Li<sub>2</sub>PdH<sub>2</sub> (I4/mmm) (relaxed using the r2SCAN functional) was studied in PBEsol + Boltzmann transport with a constant mean free path (remark: the same calculation in r2SCAN missed its lab check; so anisotropic that a polycrystal's value can lie far from the mean), where its apparent carrier density from the size of the mean Hall coefficient at 295 K equals 1.15 ×10²² cm⁻³ and its Hall mobility at 295 K per nm of mean free path equals 1.60 cm²/(V s). Within PBE0-D3(BJ)//ωB97X-D3(BJ), the gas-phase DEA channel SnCl(OH)<sub>2</sub> + e⁻ → SnCl(OH)⁻ + OH (remark: not checked against measurements) is found to have a thermochemical threshold energy at 0 K of 0.67 eV. Within PBE0-D3(BJ)//ωB97X-D3(BJ), the gas-phase dissociation AsH(NHMe)2 → AsH(NHMe) + NHMe (remark: not checked against measurements) is found to have a bond dissociation energy at 0 K of 2.47 eV. The reaction HBr(g) → HBr(surface, split or whole) on surface of amorphous HfO<sub>2</sub>, initially clean, with HBr adsorbed at an areal density of 0.8 nm⁻² (1.20 nm² supercell) was studied in RPBE//r2SCAN+rVV10 (remark: not checked against measurements; one patch of a glass that a learned potential made), where its mean reaction energy (from zero up to this coverage) equals -1.82 eV.